First-principles data

## ErSnGe in Cmcm
r2SCAN results
E_form: -0.64 eV per atom